First-principles data

We ran B3LYP-D4/C-PCM with no outer waters on [RuF(OH)4(H2O)]⁻ in aqueous solution (spin-1 octahedral complex) and found that its Ru–F bond length is 1.974 Å, its shortest Ru–O(hydroxo) bond distance is 1.936 Å, its largest Ru–O(hydroxido) bond distance is 1.990 Å and its Ru–O distance to the aqua ligand is 2.163 Å.
When aqueous [RuF(OH)(H2O)4]⁺ (octahedral, doublet) is calculated with B3LYP-D4/C-PCM with no outer waters, the Ru–F bond length is 1.957 Å, the ruthenium–hydroxide bond length is 1.926 Å, the distance from Ru to the nearest coordinated water oxygen is 2.100 Å and the maximum Ru–O distance to coordinated water is 2.142 Å.